DFT results

At the GGA-PBEsol level, GdNi4Sn [Cmmm] shows a lowest optical phonon at the zone centre (negative if imaginary) of 83.52 cm⁻¹.

According to r²SCAN, SrYLiSe3 [Cmcm] has a lowest optical phonon at the zone centre (negative if imaginary) of 44.36 cm⁻¹.

At the GGA-PBEsol level, molybdenum phosphide [Cmcm] shows a lowest optical phonon at the zone centre (negative if imaginary) of 96.06 cm⁻¹.

At the vdW-DF3-opt2 level, chromium hexafluoride [R-3] (at 2 GPa) shows a lowest optical phonon at the zone centre (negative if imaginary) of 115.3 cm⁻¹.

According to HSE12s, MgYAu2Hg2 [P-3m1] (on the lattice of MgYAu2Zn2) has a lowest optical phonon at the zone centre (negative if imaginary) of 37.92 cm⁻¹.

At the rVV10 level, methane [I-43m] (remark: doubtful: two programs disagree under rVV10) shows a lowest optical phonon at the zone centre (negative if imaginary) of 168.4 cm⁻¹.

At the GGA-PBEsol level, ordered Ba0.5Sr0.5Bi5 [C2/m] (+4.5% shear strain between [010] and [100]) shows a lowest optical phonon at the zone centre (negative if imaginary) of 17.62 cm⁻¹.

At the r²SCAN level, Cd2Zn2S3Te [R3m] (-3% biaxial strain in the (0001) plane) shows a lowest optical phonon at the zone centre (negative if imaginary) of 19.64 cm⁻¹.

According to MACE-MPA-0 (machine-learned potential), spinel magnesium scandium selenide [Fd-3m] has a lowest optical phonon at the zone centre (negative if imaginary) of 60.01 cm⁻¹.

According to PET-OMAD-S (machine-learned potential), MgAuZn2Se4 [I-42m] has a lowest optical phonon at the zone centre (negative if imaginary) of 36.50 cm⁻¹.

According to r²SCAN, CsRbCa2Bi2 [P4mm] has a lowest optical phonon at the zone centre (negative if imaginary) of 42.07 cm⁻¹, a mean electronic relative permittivity of 6.115 and a long-wavelength refractive index (mean over directions) of 2.473.

According to r²SCAN, PtPdIn [C2/m] (+1.8% shear strain between [010] and [001]) has a lowest optical phonon at the zone centre (negative if imaginary) of 69.05 cm⁻¹.

At the r²SCAN level, AlB2P3 [P3m1] (on the lattice of AlB2As3) shows a lowest optical phonon at the zone centre (negative if imaginary) of 135.9 cm⁻¹.

At the r²SCAN level, SnSi5C6 [P3m1] (-1.6% biaxial strain in the (0001) plane) shows a lowest optical phonon at the zone centre (negative if imaginary) of 96.74 cm⁻¹, a mean lattice thermal conductivity at 300 K of 179.8 W/(m K), a lattice thermal conductivity across the c axis at 300 K of 234.2 W/(m K) and a mean lattice thermal conductivity at 300 K with a single isotope of each element of 226.3 W/(m K).

According to r²SCAN, TlAuI2 [C2/m] has a lowest optical phonon at the zone centre (negative if imaginary) of 26.56 cm⁻¹, a mean electronic relative permittivity of 5.097 and a long-wavelength refractive index (mean over directions) of 2.258.

According to rVV10, ZrTiSnS6 [P3m1] has a lowest optical phonon at the zone centre (negative if imaginary) of -61.12 cm⁻¹.

According to GGA-PBEsol, Bi4Se3O4 [Amm2] has a lowest optical phonon at the zone centre (negative if imaginary) of 39.91 cm⁻¹.

At the r2SCAN+D3(BJ) level, HP1-silicon disulfide (+1.6% uniaxial strain along [010]) shows a lowest optical phonon at the zone centre (negative if imaginary) of 83.46 cm⁻¹.

At the GGA-PBEsol level, Ti6In2N [P4/mmm] shows a lowest optical phonon at the zone centre (negative if imaginary) of 120.5 cm⁻¹, a resistivity from phonons at 300 K (in the basal plane) of 113.6 μΩ cm, a resistivity from phonons at 300 K (along c) of 147.7 μΩ cm, an electron-phonon coupling constant λ of 0.638 and an electrons' mean free path at 300 K of 1.642 nm.

According to LDA, SrZn5 [P6/mmm] has a lowest optical phonon at the zone centre (negative if imaginary) of 101.8 cm⁻¹.

At the r2SCAN+D3(BJ) level, Pt3SSe2Te3 [P3m1] (+3% uniaxial strain along [1-100]) shows a lowest optical phonon at the zone centre (negative if imaginary) of 28.76 cm⁻¹.

According to PET-OMat-S+D3(BJ) (machine-learned potential), N2SeS2O2 [C2/c] (at 1 GPa) has a lowest optical phonon at the zone centre (negative if imaginary) of 62.93 cm⁻¹.

At the GGA-PBEsol level, Rb2NaLiTe2 [P-4m2] shows a lowest optical phonon at the zone centre (negative if imaginary) of 50.52 cm⁻¹, a mean electronic relative permittivity of 4.432, a long-wavelength refractive index (mean over directions) of 2.105 and a birefringence (extraordinary less ordinary index) of -0.053.

According to rVV10, Ni5AsTe2 [I4/mmm] has a lowest optical phonon at the zone centre (negative if imaginary) of 68.62 cm⁻¹.

At the GGA-PBEsol level, ordered In0.5Ga0.5N [P3m1] (-3% uniaxial strain along [0001]) shows a lowest optical phonon at the zone centre (negative if imaginary) of 106.2 cm⁻¹.

According to GGA-PBEsol, V2Co3 [Immm] (at 12 GPa) has a lowest optical phonon at the zone centre (negative if imaginary) of 126.8 cm⁻¹.

According to GGA-PBEsol, calcium titanate-type magnesium aluminate (+0.75% uniaxial strain along [100]) has a lowest optical phonon at the zone centre (negative if imaginary) of 109.1 cm⁻¹, a mean electronic relative permittivity of 3.339 and a long-wavelength refractive index (mean over directions) of 1.827. Experimentally, unstrained MgAl2O4 (Fd-3m) has an electronic permittivity of 2.96 (square of refractive index). Experimentally, unstrained MgAl2O4 (spinel, Fd-3m) has a refractive index of 1.727 (mean index).

According to GGA-PBEsol, TiIr2Cu [P4/mmm] has a lowest optical phonon at the zone centre (negative if imaginary) of 121.8 cm⁻¹, a resistivity from phonons at 300 K (in the basal plane) of 20.46 μΩ cm, a resistivity from phonons at 300 K (along c) of 37.67 μΩ cm, an electron-phonon coupling constant λ of 0.375 and an electrons' mean free path at 300 K of 4.936 nm.

According to SevenNet-0 (machine-learned potential), TaNbRu3Co3 [P4mm] has a lowest optical phonon at the zone centre (negative if imaginary) of 76.98 cm⁻¹.

According to GGA-PBEsol, Ag5Sn [C2] has a lowest optical phonon at the zone centre (negative if imaginary) of 69.73 cm⁻¹.

According to r²SCAN, CdMg2SeTe2 [C222] has a lowest optical phonon at the zone centre (negative if imaginary) of 26.94 cm⁻¹.

At the GGA-PBEsol level, In2Ga2AsP2Sb [P2] (-2% biaxial strain in the (100) plane) shows a lowest optical phonon at the zone centre (negative if imaginary) of 49.15 cm⁻¹.